Simulation summary

| formula | space group | system | theory | electronic DOS in a window of about ±0.4 eV centered on the Fermi energy [states/eV per atom] | spin polarization ratio near the Fermi energy [%] | total spin moment per cell [μ_B] | highest spin moment of any atom [μ_B] |
|---|---|---|---|---|---|---|---|
| Y2MnPt3Si4 | P-4m2 | neutral Pt vacancy (4-fold site), 30-atom cell | r²SCAN | 0.389 | 0.44 | 10.01 | 3.444 |